Calculated properties

3C-SiC, C vacancy (V(C)), 3C polytype, charge +1, spin 1/2, about Cs symmetry, nucleus: C with 4 Si at 1.86 to 1.89 Å, 1.86 Å from the atom with the most spin, mean of 4 alike / HSE06 / A_iso(¹³C): 16.7 MHz / dipolar part of the ¹³C hyperfine interaction, (A∥ − A_iso)/2: 3.10 MHz / spin density integrated over the atom's Voronoi cell: 0.031 electrons / s-orbital spin population in the atom's PAW sphere: 0.003 electrons / p-orbital spin population in the atom's PAW sphere: 0.015 electrons